DFT results

Task: estimate the r2SCAN+rVV10 result for CuGaP₂Se₆ monolayer, CuInP₂S₆ structure type (uniform polarization reversal at fixed lattice, starting with the dipole pointing up, s is the path length over all atoms) (remark: not checked against measurements).
Answer: electrostatic potential step at s = 0.26 Å (vacuum above minus below) 0.33 V, electrostatic potential step at s = 0.52 Å (vacuum above minus below) 0.28 V, electrostatic potential step at s = 0.77 Å (vacuum above minus below) 0.20 V, electrostatic potential step at s = 1.02 Å (vacuum above minus below) 0.10 V and electrostatic potential step at s = 1.29 Å (vacuum above minus below) 0.00 V